First-principles data

Formula & Case & Method & Remark & Result \\
\hline
Nb(CH$_{3}$)Cl$_{2}$* → Nb(CH$_{3}$)Cl* + Cl* on the Si-terminated NbSi$_{2}$(10-12) surface & - & RPBE//rev-vdW-DF2 & this method puts whole depositions too far uphill; the surface itself rearranges & reaction energy for separately adsorbed reactants and products -0.12 eV \\
SiHN(C(CH$_{3}$)(NCH$_{3}$))(CH$_{3}$)* → SiN(C(CH$_{3}$)(NCH$_{3}$))(CH$_{3}$)* + H* on the Ru(0001) surface & - & r2SCAN+rVV10//rev-vdW-DF2 & not checked against measurements & reaction energy for separately adsorbed reactants and products -0.19 eV \\
the reaction Ti(N(CH3)2)4* → Ti(N(CH3)2)3* + N(CH3)2* on Si-terminated C54-TiSi2(111) precovered with 8.8 Si per nm² & 1.82 nm² cell & r2SCAN+rVV10//rev-vdW-DF2 & this method puts whole depositions too far uphill; the surface itself rearranges; the search may have missed a lower arrangement of the layer & reaction energy for separately adsorbed reactants and products -0.79 eV \\
CHCCH* → CHCC* + H* on Mo(321) & - & RPBE//rev-vdW-DF2 & not checked against measurements & reaction energy for separately adsorbed reactants and products -0.54 eV \\
surface reaction Mo(OH)_ads → MoO_ads + H_ads on tetragonal MoSi$_{2}$(110) terminated by both Mo and Si atoms & - & rev-vdW-DF2 & this method puts whole depositions too far uphill & reaction energy for separately adsorbed reactants and products 0.05 eV \\
elementary step Rh(C$_{2}$H$_{5}$)F$_{3}$* → Rh(C$_{2}$H$_{5}$)F$_{2}$* + F* at the Al/Rh-terminated (110) surface of RhAl & - & optB88-vdW//rev-vdW-DF2 & this method puts whole depositions too far uphill & reaction energy for separately adsorbed reactants and products -0.07 eV \\
elementary step *RhF$_{6}$ + *AlH$_{3}$ → *RhF$_{5}$ + *AlH$_{3}$F on the Rh(111) surface & - & rev-vdW-DF2 & this method puts whole depositions too far uphill & reaction energy for separately adsorbed reactants and products -3.43 eV \\
a-Al$_{2}$O$_{3}$ substrate with 7.2 OH per nm² after the Ru(PhEt)(Et-chd) precursor has reacted with a surface O-H group to give bound O-Ru(PhEt)(Et-chd·H) & reaction Ru(PhEt)(Et-chd·H)* + H2 → Ru(Et-chd·H)(H2)* + PhEt (with further changes of bonds), 1.11 nm² cell & ωB97M-V//r2SCAN+rVV10 & not checked against measurements; one patch of a glass that a learned potential made; other bonds change too; the slab has a lower form & ΔE$_{rxn}$ (separated reactants → separated products) 0.19 eV \\
elementary step AlHF* → AlH* + F* at the Al/Co-terminated (110) surface of CoAl & - & rev-vdW-DF2 & this method puts whole depositions too far uphill & reaction energy for separately adsorbed reactants and products 1.44 eV \\
CHOH* → COH* + H* on Ir(111) & - & rev-vdW-DF2 & not checked against measurements & reaction energy for separately adsorbed reactants and products -0.67 eV \\
RhF$_{6}$* + SiH$_{3}$* → RhF$_{5}$* + SiH$_{3}$F* on Si-terminated RhSi(011) (MnP-type, b < a < c) & - & RPBE//rev-vdW-DF2 & this method puts whole depositions too far uphill & reaction energy for separately adsorbed reactants and products -1.51 eV \\
amorphous Si$_{46}$N$_{32}$C$_{26}$H$_{28}$ (SiCN:H, [H] = 21 at.%) & reaction Si-C + H2O → Si-OH + H-C of one molecule with one Si-C bond, at one 2.08 Å bond picked as typical, with the attacked Si bonded to 1 H, 1 N and 2 C, and the leaving C to 1 H and 3 Si at angles of 93°, 120° and 138° to the bond & r2SCAN+rVV10 & this method missed its lab check on reaction energies; the glass is a bond-switching model; other bonds change too; this glass's gap and easiest reactions may be those of defects & reaction energy relative to the gas-phase molecule and the pristine glass (negative = exothermic) -1.11 eV \\
surface reaction RuCl(ads) → Ru(ads) + Cl(ads) on Al-terminated RuAl(100) & - & optB88-vdW//rev-vdW-DF2 & this method puts whole depositions too far uphill & reaction energy for separately adsorbed reactants and products 0.00 eV \\
a-Si$_{3}$N$_{4}$ with 4.3 NH$_{2}$/nm² and 4.3 NH/nm² & reaction N-H* + IiPr → N* and (IiPr·H)* (IiPr = 1,3-diisopropylimidazol-2-ylidene), 2.33 nm² cell & HSE06-D3(BJ)//r2SCAN+rVV10 & not checked against measurements; its edge-sharing tetrahedra may be unusually reactive; one patch of a glass that a learned potential made; the slab has a lower form & reaction energy with the products still adsorbed, referenced to the separated reactants -0.86 eV \\
the reaction CH3CHCH2* → CH3CHCH* + H* on W(110) & - & optB88-vdW//rev-vdW-DF2 & not checked against measurements & reaction energy for separately adsorbed reactants and products -0.64 eV \\
otherwise H-saturated Si(001)(2×1) & reaction SnH3* + H* → SnH2* + H2(g) (elimination from an adsorbed fragment; the group's H leaves with the other site's H) at neighbouring atoms of two dimers in one row (Ge-SnH3 and Ge-H), 2.36 nm² cell & rev-vdW-DF2//r2SCAN+rVV10 & not checked against measurements; its electronic state is in doubt; the path's product lies well above the lowest & pre-desorption reaction energy (to adsorbed products) 1.58 eV; ΔE$_{des}$ of the gaseous product 0.04 eV \\
loss of N(CH$_{3}$)$_{2}$ from surface-bound AlH$_{2}$(N(CH$_{3}$)$_{2}$), giving AlH$_{2}$* + N(CH$_{3}$)$_{2}$*, on Al/Ni-terminated NiAl(110) & - & RPBE//rev-vdW-DF2 & this method puts whole depositions too far uphill & reaction energy for separately adsorbed reactants and products 0.86 eV \\
H$_{2}$* → 2 H* on Si-terminated PtSi(011) (b < a < c setting) & - & RPBE//rev-vdW-DF2 & not checked against measurements & reaction energy for separately adsorbed reactants and products -1.20 eV \\
bare Co(0001) & reaction [C2H5O]* + Ru(EtCp)2 → EtCp* + [C2H5O]Ru(EtCp) (Ru(EtCp)2 = bis(ethylcyclopentadienyl)ruthenium) at a full inhibitor layer of ethanol (bound by EtOH → C2H5O* + ½ H2; 5.4 per nm²), 1.47 nm² cell & optB88-vdW//r2SCAN+rVV10 & not checked against measurements & reaction energy with the products still adsorbed, referenced to the separated reactants 1.91 eV; ΔE$_{rxn}$ (separated reactants → separated products) 2.66 eV \\
Nb(110) with a terrace F coverage of 7.3 nm⁻² & etch step *NbF3 + *F → NbF4(g) (the Nb is an adatom, and takes F from the terrace), 1.23 nm² cell & RPBE//r2SCAN+rVV10 & not checked against measurements & energy change of the surface reaction up to the adsorbed products, without desorption -0.06 eV; reaction energy, final state the adsorbed product in its most stable form found -0.38 eV \\
the reaction Mo((CH3)3CN)2(N(CH3)2)(NH2)* → Mo((CH3)3CN)2(N(CH3)2)(NH)* + H* on Mo/N-terminated β-Mo2N(001) & - & r2SCAN+rVV10//rev-vdW-DF2 & this method puts whole depositions too far uphill; the program warned about an electronic state & reaction energy for separately adsorbed reactants and products 0.31 eV \\
bare Cu(111) & reaction BuCHCH2 → C6H11* + H* (by C-H scission; BuCHCH2 = 1-hexene), 0.88 nm² cell & optB88-vdW//r2SCAN+rVV10 & not checked against measurements & reaction energy before product desorption, relative to the separated reactants, with the surface annealed -0.25 eV \\
the reaction Cu(cod)* → Cu(cyclo[CCH2CH2CHCHCH2CH2CH])* + H* on Al-terminated θ-CuAl2(001) & cod: 1,5-cyclooctadiene & RPBE//rev-vdW-DF2 & this method puts whole depositions too far uphill; the surface itself rearranges & reaction energy for separately adsorbed reactants and products 0.33 eV \\
Si(111), with one OH on each top Si atom & etch step (*Si)3Si(OH) + HBr(g) → (*Si)3SiBr + H2O(g) (HBr replacing OH), 1.15 nm² cell & rev-vdW-DF2//r2SCAN+rVV10 & not checked against measurements & ΔE (separated reactants → separated products) -0.33 eV; final-state energy relative to the separated reactants (products still adsorbed) -0.55 eV; E$_{des}$ of the gaseous product 0.22 eV \\
hydroxylated monoclinic ZrO2(-111), with 4.5 bridging OH per nm² & reaction O-H* + MoCl5 → O-MoCl4* + HCl, 1.33 nm² cell & r2SCAN+rVV10 & not checked against measurements & reaction energy with the products still adsorbed, referenced to the separated reactants -3.30 eV; ΔE$_{rxn}$ (separated reactants → separated products) -2.68 eV; gaseous product desorption energy 0.62 eV \\
a-SiO$_{2}$ slab with 4.1 surface OH per nm² & reaction OH* + PhSH → SPh* + H2O (PhSH = benzenethiol), 1.45 nm² cell & ωB97M-V//r2SCAN+rVV10 & not checked against measurements; one patch of a glass that a learned potential made; the slab has a lower form & reaction energy with the products still adsorbed, referenced to the separated reactants -0.07 eV; ΔE$_{rxn}$ (separated reactants → separated products) 0.19 eV; gaseous product desorption energy 0.27 eV \\
amorphous HfO2 with 6.7 OH per nm² & reaction O-H* + ZrCl4 → O-ZrCl3* + HCl, 1.19 nm² cell & HSE06-D3(BJ)//r2SCAN+rVV10 & not checked against measurements; includes a surface proton's move; one patch of a glass that a learned potential made & reaction energy with the products still adsorbed, referenced to the separated reactants -2.02 eV; ΔE$_{rxn}$ (separated reactants → separated products) -1.69 eV; gaseous product desorption energy 0.33 eV \\
the reaction Ta(N(CH3)2)(NH2)* → Ta(HN(CH3)2)(NH)* on N-terminated ε-TaN(10-11) & - & rev-vdW-DF2 & this method puts whole depositions too far uphill & reaction energy for separately adsorbed reactants and products 0.30 eV \\
Al(CH$_{3}$)ClI* → Al(CH$_{3}$)Cl* + I* on the Al-terminated Al$_{3}$Ti(110) surface & - & RPBE//rev-vdW-DF2 & this method puts whole depositions too far uphill & reaction energy for separately adsorbed reactants and products -0.03 eV \\
SiHI$_{3}$* → SiI$_{3}$* + H* on the Si-terminated Mo$_{3}$Si(110) surface & - & RPBE//rev-vdW-DF2 & not checked against measurements & reaction energy for separately adsorbed reactants and products -0.30 eV \\
the reaction Al(N(CH3)2)2* + TiCl4* → Al(N(CH3)2)2Cl* + TiCl3* on Al-terminated γ-TiAl(110) & - & rev-vdW-DF2 & this method puts whole depositions too far uphill & reaction energy for separately adsorbed reactants and products 0.15 eV \\
the reaction CH3NH* → CH2NH* + H* on Si-terminated CoSi2(111) & - & RPBE//rev-vdW-DF2 & not checked against measurements & reaction energy for separately adsorbed reactants and products 0.55 eV \\